Calculated properties

At the binary-encounter-Bethe (BEB) theory on Hartree-Fock orbitals with an ωB97M-V threshold level, gaseous LuOF (name: fluorooxolutetium) (remark: not checked against measurements; Hartree-Fock's electronic state may differ from DFT's) shows an electron-impact ionization rate coefficient (Maxwellian electrons, kT = 2 eV) of 3.7e-16 m³/s, an electron-impact ionization rate coefficient (Maxwellian electrons, kT = 3 eV) of 2.3e-15 m³/s, an electron-impact ionization rate coefficient (Maxwellian electrons, kT = 5 eV) of 1.2e-14 m³/s and an electron-impact ionization rate coefficient (Maxwellian electrons, kT = 10 eV) of 5.4e-14 m³/s.
According to binary-encounter-Bethe (BEB) theory on Hartree-Fock orbitals with an ωB97M-V threshold, gaseous CdF2 (name: cadmium difluoride) (remark: not checked against measurements) has an electron-impact ionization rate coefficient (Maxwellian electrons, kT = 2 eV) of 2e-17 m³/s, an electron-impact ionization rate coefficient (Maxwellian electrons, kT = 3 eV) of 3e-16 m³/s, an electron-impact ionization rate coefficient (Maxwellian electrons, kT = 5 eV) of 3.2e-15 m³/s and an electron-impact ionization rate coefficient (Maxwellian electrons, kT = 10 eV) of 2.5e-14 m³/s.
At the binary-encounter-Bethe (BEB) theory on Hartree-Fock orbitals with an ωB97M-V threshold level, gaseous GeCl2Br2 (name: dibromodichlorogermane) (remark: not checked against measurements) shows an electron-impact ionization rate coefficient (Maxwellian electrons, kT = 2 eV) of 2.6e-16 m³/s, an electron-impact ionization rate coefficient (Maxwellian electrons, kT = 3 eV) of 2.7e-15 m³/s, an electron-impact ionization rate coefficient (Maxwellian electrons, kT = 5 eV) of 2e-14 m³/s and an electron-impact ionization rate coefficient (Maxwellian electrons, kT = 10 eV) of 1.1e-13 m³/s.
At the binary-encounter-Bethe (BEB) theory on Hartree-Fock orbitals with an ωB97M-V threshold level, gaseous W(NtBu) (name: (tert-butylimido)tungsten) (remark: not checked against measurements; Hartree-Fock's electronic state may differ from DFT's) shows an electron-impact ionization rate coefficient (Maxwellian electrons, kT = 2 eV) of 1.4e-15 m³/s, an electron-impact ionization rate coefficient (Maxwellian electrons, kT = 3 eV) of 6.9e-15 m³/s, an electron-impact ionization rate coefficient (Maxwellian electrons, kT = 5 eV) of 3.2e-14 m³/s and an electron-impact ionization rate coefficient (Maxwellian electrons, kT = 10 eV) of 1.4e-13 m³/s.
At the binary-encounter-Bethe (BEB) theory on Hartree-Fock orbitals with an ωB97M-V threshold level, gaseous InF3(PMe3) (name: trifluoro(trimethylphosphine)indium) (remark: not checked against measurements) shows an electron-impact ionization rate coefficient (Maxwellian electrons, kT = 2 eV) of 1.2e-16 m³/s, an electron-impact ionization rate coefficient (Maxwellian electrons, kT = 3 eV) of 1.3e-15 m³/s, an electron-impact ionization rate coefficient (Maxwellian electrons, kT = 5 eV) of 1.2e-14 m³/s and an electron-impact ionization rate coefficient (Maxwellian electrons, kT = 10 eV) of 8.4e-14 m³/s.
According to binary-encounter-Bethe (BEB) theory on Hartree-Fock orbitals with an ωB97M-V threshold, gaseous MoOCl3 (name: trichlorooxomolybdenum) (remark: not checked against measurements; Hartree-Fock's electronic state may differ from DFT's) has an electron-impact ionization rate coefficient (Maxwellian electrons, kT = 2 eV) of 1.8e-16 m³/s, an electron-impact ionization rate coefficient (Maxwellian electrons, kT = 3 eV) of 1.8e-15 m³/s, an electron-impact ionization rate coefficient (Maxwellian electrons, kT = 5 eV) of 1.4e-14 m³/s and an electron-impact ionization rate coefficient (Maxwellian electrons, kT = 10 eV) of 8.3e-14 m³/s.
At the binary-encounter-Bethe (BEB) theory on Hartree-Fock orbitals with an ωB97M-V threshold level, gaseous Bi(NMe2)3 (name: tris(dimethylamido)bismuth) (remark: not checked against measurements) shows an electron-impact ionization rate coefficient (Maxwellian electrons, kT = 2 eV) of 1.5e-15 m³/s, an electron-impact ionization rate coefficient (Maxwellian electrons, kT = 3 eV) of 8.6e-15 m³/s, an electron-impact ionization rate coefficient (Maxwellian electrons, kT = 5 eV) of 4.5e-14 m³/s and an electron-impact ionization rate coefficient (Maxwellian electrons, kT = 10 eV) of 2.1e-13 m³/s.
According to binary-encounter-Bethe (BEB) theory on Hartree-Fock orbitals with an ωB97M-V threshold, gaseous WOF4(NHMe2) (name: (dimethylamine)tetrafluorooxotungsten) (remark: not checked against measurements; Hartree-Fock's electronic state may differ from DFT's) has an electron-impact ionization rate coefficient (Maxwellian electrons, kT = 2 eV) of 7.1e-17 m³/s, an electron-impact ionization rate coefficient (Maxwellian electrons, kT = 3 eV) of 8.9e-16 m³/s, an electron-impact ionization rate coefficient (Maxwellian electrons, kT = 5 eV) of 8.9e-15 m³/s and an electron-impact ionization rate coefficient (Maxwellian electrons, kT = 10 eV) of 6.7e-14 m³/s.
According to binary-encounter-Bethe (BEB) theory on Hartree-Fock orbitals with an ωB97M-V threshold, gaseous MoOS2 (name: oxodisulfidomolybdenum) (remark: not checked against measurements; Hartree-Fock's electronic state may differ from DFT's) has an electron-impact ionization rate coefficient (Maxwellian electrons, kT = 2 eV) of 4.6e-16 m³/s, an electron-impact ionization rate coefficient (Maxwellian electrons, kT = 3 eV) of 3.5e-15 m³/s, an electron-impact ionization rate coefficient (Maxwellian electrons, kT = 5 eV) of 2.1e-14 m³/s and an electron-impact ionization rate coefficient (Maxwellian electrons, kT = 10 eV) of 9.8e-14 m³/s.
According to binary-encounter-Bethe (BEB) theory on Hartree-Fock orbitals with an ωB97M-V threshold, gaseous TaF4(NHtBu) (name: (tert-butylamido)tetrafluorotantalum) (remark: not checked against measurements; Hartree-Fock's electronic state may differ from DFT's) has an electron-impact ionization rate coefficient (Maxwellian electrons, kT = 2 eV) of 1.5e-16 m³/s, an electron-impact ionization rate coefficient (Maxwellian electrons, kT = 3 eV) of 1.6e-15 m³/s, an electron-impact ionization rate coefficient (Maxwellian electrons, kT = 5 eV) of 1.4e-14 m³/s and an electron-impact ionization rate coefficient (Maxwellian electrons, kT = 10 eV) of 9.2e-14 m³/s.
At the binary-encounter-Bethe (BEB) theory on Hartree-Fock orbitals with an ωB97M-V threshold level, gaseous GaMe2(OCH2CF3) (name: dimethyl(2,2,2-trifluoroethoxo)gallium) (remark: not checked against measurements) shows an electron-impact ionization rate coefficient (Maxwellian electrons, kT = 2 eV) of 1.7e-16 m³/s, an electron-impact ionization rate coefficient (Maxwellian electrons, kT = 3 eV) of 1.7e-15 m³/s, an electron-impact ionization rate coefficient (Maxwellian electrons, kT = 5 eV) of 1.3e-14 m³/s and an electron-impact ionization rate coefficient (Maxwellian electrons, kT = 10 eV) of 8.4e-14 m³/s.
At the binary-encounter-Bethe (BEB) theory on Hartree-Fock orbitals with an ωB97M-V threshold level, gaseous AcOnBu (name: butyl acetate) (remark: not checked against measurements) shows an electron-impact ionization rate coefficient (Maxwellian electrons, kT = 2 eV) of 1.7e-16 m³/s, an electron-impact ionization rate coefficient (Maxwellian electrons, kT = 3 eV) of 1.8e-15 m³/s, an electron-impact ionization rate coefficient (Maxwellian electrons, kT = 5 eV) of 1.5e-14 m³/s and an electron-impact ionization rate coefficient (Maxwellian electrons, kT = 10 eV) of 9.7e-14 m³/s.
At the binary-encounter-Bethe (BEB) theory on Hartree-Fock orbitals with an ωB97M-V threshold level, gaseous SiHMe2 (name: hydridodimethylsilicon) (remark: not checked against measurements) shows an electron-impact ionization rate coefficient (Maxwellian electrons, kT = 2 eV) of 5.4e-16 m³/s, an electron-impact ionization rate coefficient (Maxwellian electrons, kT = 3 eV) of 3.1e-15 m³/s, an electron-impact ionization rate coefficient (Maxwellian electrons, kT = 5 eV) of 1.6e-14 m³/s and an electron-impact ionization rate coefficient (Maxwellian electrons, kT = 10 eV) of 7.5e-14 m³/s.
At the binary-encounter-Bethe (BEB) theory on Hartree-Fock orbitals with an ωB97M-V threshold level, gaseous AlH2(OiPr) (name: dihydrido(isopropoxo)aluminium) (remark: not checked against measurements) shows an electron-impact ionization rate coefficient (Maxwellian electrons, kT = 2 eV) of 2.1e-16 m³/s, an electron-impact ionization rate coefficient (Maxwellian electrons, kT = 3 eV) of 2e-15 m³/s, an electron-impact ionization rate coefficient (Maxwellian electrons, kT = 5 eV) of 1.5e-14 m³/s and an electron-impact ionization rate coefficient (Maxwellian electrons, kT = 10 eV) of 8.5e-14 m³/s.
At the binary-encounter-Bethe (BEB) theory on Hartree-Fock orbitals with an ωB97M-V threshold level, gaseous ZnMe2(OMe2) (name: (dimethyl ether)dimethylzinc) (remark: not checked against measurements) shows an electron-impact ionization rate coefficient (Maxwellian electrons, kT = 2 eV) of 3.9e-16 m³/s, an electron-impact ionization rate coefficient (Maxwellian electrons, kT = 3 eV) of 3e-15 m³/s, an electron-impact ionization rate coefficient (Maxwellian electrons, kT = 5 eV) of 2e-14 m³/s and an electron-impact ionization rate coefficient (Maxwellian electrons, kT = 10 eV) of 1e-13 m³/s.
According to binary-encounter-Bethe (BEB) theory on Hartree-Fock orbitals with an ωB97M-V threshold, gaseous ZrMe4 (name: tetramethylzirconium) (remark: not checked against measurements; Hartree-Fock's electronic state may differ from DFT's) has an electron-impact ionization rate coefficient (Maxwellian electrons, kT = 2 eV) of 6.2e-16 m³/s, an electron-impact ionization rate coefficient (Maxwellian electrons, kT = 3 eV) of 4.5e-15 m³/s, an electron-impact ionization rate coefficient (Maxwellian electrons, kT = 5 eV) of 2.7e-14 m³/s and an electron-impact ionization rate coefficient (Maxwellian electrons, kT = 10 eV) of 1.3e-13 m³/s.